Calculated properties

Q: What does HSE06 with spin-orbit coupling where it matters, over all directions give for Sr3Ge2As4 in P21/c?
A: The CBM effective mass is 0.68 m_0.

Task: estimate the phonons at Γ and the response to a field (r2SCAN) result for Zn2Ge2AsP3 in C2.
Answer: zero-frequency dielectric constant ε(0) given to AMSET 12.8 and effective polar-optical-phonon (POP) energy 42 meV

Task: estimate the full matrix elements in PBEsol, on HSE06's bands result for Nd2O2(O2) in C2/m.
Answer: full-matrix-element electron mobility 27 cm2/V·s

Task: estimate the hybrid DFT (HSE06) result for Sr2MnS3 in Pnma.
Answer: computed smallest direct band-gap energy Eg,dir 2.99 eV

Task: estimate the derived from AMSET without the carriers' screening of phonons (r2SCAN's bands fitted to HSE06's, with spin-orbit coupling), and from the phonons' Boltzmann equation (r2SCAN) result for LiGaTeS in Pna21 (temperature: 600, bands: hse06, carriers: electrons, doping: 19).
Answer: figure of merit zT at 600 K and optimal electron doping, with κl scaled from its 300 K value 0.209

Task: estimate the Boltzmann equation in r2SCAN+rVV10 result for K3SbSe4 in R3c (temperature: 30).
Answer: lattice thermal conductivity (κxx + κyy + κzz)/3 at 30 K (r2SCAN, BTE) 3.12 W m-1 K-1, minimum principal component of κph(30 K) from the BTE at the r²SCAN level 2.88 W m-1 K-1, κL,max/κL,min at 30 K (r2SCAN, BTE) 1.25, mean relative phonon linewidth at 30 K (BTE, r2SCAN) 0.50 % and fractional contribution of intermode tunnelling to κph at T = 30 K from the phonon Boltzmann equation in r2SCAN 1.51 %

Task: estimate the HSE06 with spin-orbit coupling where it matters, over all directions result for Mg2SnSe4 in Pnma.
Answer: CBM effective mass 0.43 m_0

Task: estimate the DFT (r2SCAN) result for Mg3Se2S in P-3m1.
Answer: magnetization M 0.00 μB/atom